compound  space group  system  functional  remark  result
trigonal RaAs2O6  P-31m  (10-11) face, 7.0 Å film  r²SCAN+rVV10  -  CBM depth below vacuum 2.3 eV
rhombohedral Li2RuBr6  R-3  -  r²SCAN+rVV10  doubtful: it includes the strain energy of another functional's geometry  formation energy from the elements -1.2 eV atom⁻¹
orthorhombic In7P3As4  Imm2  neutral P-on-As antisite defect (site 2 of 2), 28-atom cell  r2SCAN meta-GGA  -  computed max. energy gap near E_F 0.467 eV; computed electronic gap between occupied and empty levels 0.467 eV
orthorhombic tungsten ditelluride  Pnma  -  r²SCAN+SOC  -  density of states within about 0.4 eV of the Fermi energy 0.227 states/eV per atom
orthorhombic CaCdOS  Pmm2  -  DFT (PBEsol)  doubtful  orientationally averaged effective hole mass (harmonic average) 0.687 m0
L12 Pt3In  Pm-3m  As atom occupying an In lattice site, 25% As  DFT (PBEsol)  -  density of states within about 0.4 eV of the Fermi energy 0.565 states/eV per atom
tetragonal NbMoWCrN2  P4mm  -  HSE06 hybrid DFT  -  magnetic moment 0.3 μB per atom
tetragonal K2NaMnCl6  I4/m  neutral K self-interstitial, 30-atom cell, from the pure elements  DFT-LDA  doubtful: it includes the strain energy of another functional's geometry  defect formation energy -2.2 eV